We ran r2SCAN on Ta₂VW₃ (#123) and found that its density of states within about 0.2 eV of the Fermi level is 0.783 states/eV per atom.

When a CaCu₄P₂(001) slab (#136) (slab thickness = 5.6 Å) is calculated with r2SCAN, the density of states within about 0.2 eV of the Fermi level is 0.269 states/eV per atom.

We ran HSE12s on TaPt (P4/mmm) and found that its density of states within about 0.2 eV of the Fermi level is 0.417 states/eV per atom and its mean Fermi velocity is 7.805 10⁵ m/s.

We ran PBEsol on an AlW(001) slab (#129) (slab thickness = 11.6 Å) and found that its density of states within about 0.2 eV of the Fermi level is 0.211 states/eV per atom.

When a Fe(0001) slab (#166) (slab thickness = 3.9 Å) is calculated with AM05, the density of states within about 0.2 eV of the Fermi level is 1.931 states/eV per atom.

We ran BLYP on Al₅Ni₃Pt₂ (#123) and found that its density of states within about 0.2 eV of the Fermi level is 0.374 states/eV per atom.

When Ba2Bi (I4/mmm) is calculated with PBEsol, the density of states within about 0.2 eV of the Fermi level is 0.677 states/eV per atom.

We ran PBEsol on a Mn₅Ta₄W(101) slab (#123) (slab thickness = 11.8 Å) and found that its density of states within about 0.2 eV of the Fermi level is 0.730 states/eV per atom.